Calculated properties

TiNbCo10 in C2/m was studied in DFT-PBEsol, where its E_mix (ref. TiCo5 and NbCo5, both Cmmm) equals 0.606 meV per atom, its polycrystalline Poisson's ratio ν (Hill average) equals 0.298, its longitudinal wave velocity of the polycrystalline aggregate equals 6.396 km/s, its transverse sound velocity v_t of the polycrystalline aggregate equals 3.432 km/s and its Debye temperature Θ_D from the average sound velocity equals 511.4 K.